{"formula": "MnPt9Cu2", "sg": "P4/mmm", "xc": "r²SCAN", "mean Bader basin volume (Mn) [Å³]": 9.4, "mean Bader basin volume (Pt) [Å³]": 16.2, "mean Bader basin volume (Cu) [Å³]": 9.9}